Simulation summary

The reaction [C2H6N]* + Ru(EtCp)2 → EtCp* + [C2H6N]Ru(EtCp) (Ru(EtCp)2 = bis(ethylcyclopentadienyl)ruthenium) at a full inhibitor layer of (dimethylamino)trimethylsilane (bound by SiMe3(NMe2) → SiC3H9* + C2H6N*; 0.8 per nm²) on bare amorphous HfO$_2$ surface (1.19 nm² surface unit cell, gas-phase pressure of 10 Pa) was studied in transition-state theory on optB88-vdW//r²SCAN+rVV10 (remark: not checked against measurements; an unconfirmed saddle; one patch of a glass that a learned potential made; the separated products may be too high; with estimated vibrations), where its log10 of the net rate per site in s⁻¹, ignoring competing reactions (150 °C) equals -28.8, its log10 of the net rate per site in s⁻¹, ignoring competing reactions (250 °C) equals -23.1 and its log10 of the net rate per site in s⁻¹, ignoring competing reactions (350 °C) equals -19.4. The reaction Ru(tmm)(CO)3 → Ru(tmm)(CO)2* + CO (Ru(tmm)(CO)3 = tricarbonyl(trimethylenemethane)ruthenium) on α-cristobalite SiO2(101) with 4.9 NH2 per nm² (1.63 nm² cell) was studied in HSE06-D3(BJ)//r²SCAN+rVV10 (remark: r2SCAN+rVV10 missed its lab check on barriers; a lower path may exist; the slab has a lower form; the surface is metastable, as it has a lower form), where its activation barrier (from the adsorbed state) equals 1.64 eV and its transition-state energy (relative to the separated reactants) equals 1.03 eV.